First-principles data

- amorphous SiO₂ with 4.1×10¹⁴ OH/cm², reaction O-[C4H12NSi]* + HfCp2Cl2 → O-Hf(C5H5)2Cl* + [C4H12NSi]Cl (HfCp2Cl2 = dichlorobis(cyclopentadienyl)hafnium) at a full inhibitor layer of bis(dimethylamino)dimethylsilane (bound by SiMe2(NMe2)2 + H* → SiC4H12N* + C2H7N; 2.1 per nm²), less one molecule per cell,, supercell area of 1.45 nm²: r2SCAN+rVV10 (remark: a spectator ligand has slipped on or left its metal; one patch of a glass that a learned potential made; the reference layer relaxed to a lower form; the slab has a lower form) net Bader charge of the reacting O atom at the TS -1.59 e, net Bader charge of the reacting Si atom at the TS 2.94 e, net Bader charge of the reacting Hf atom at the TS 2.33 e, net Bader charge of the reacting Cl atom at the TS -0.71 e